Formula; Symmetry; Functional; Result
NbTa5CN2; P1, triclinic; DFT (PBE); mean distance from C to its 6 nearest neighbours 2.176 Å
Hf3C2N; Immm, orthorhombic; DFT (PBE); mean distance from C to its 6 nearest neighbours 2.302 Å
Hf2Nb4B4C; C2; DFT (PBE); "mean distance from C to its 6 nearest neighbours 2.259 Å; mean distance from B to its 6 nearest neighbours 2.316 Å"
V2Ta2C3N; Fmm2, orthorhombic; DFT (PBE); mean distance from C to its 6 nearest neighbours 2.193 Å